crystal & space group & theory & colour CIELAB (L*) & colour CIELAB (a*) & colour CIELAB (b*) & colour CIELAB (C*) \\
\hline
Sc4Co2CuZn & R-3m & r2SCAN meta-GGA & 75 & 2 & 10 & 10 \\
Ca2Rh3IrSi4 & P-4m2 & r2SCAN meta-GGA & 80 & 1 & 11 & 11 \\
Sc3RhIn2GaGe2 & Amm2 & r2SCAN meta-GGA & 76 & -1 & -3 & 3 \\
Ca2SnN & Cmcm & r2SCAN meta-GGA & 75 & -2 & 11 & 11 \\
Ti2Mo3Si4 & P21/c & r2SCAN meta-GGA & 74 & 2 & 1 & 2 \\
Hf2NbCo2 & Immm & r2SCAN meta-GGA & 83 & -2 & 4 & 5 \\
Cr2NiRu & I4/mmm & r2SCAN meta-GGA & 83 & -1 & 2 & 3 \\
ScNi4Sn6 & I-42m & r2SCAN meta-GGA & 80 & 0.00 & 4 & 4 \\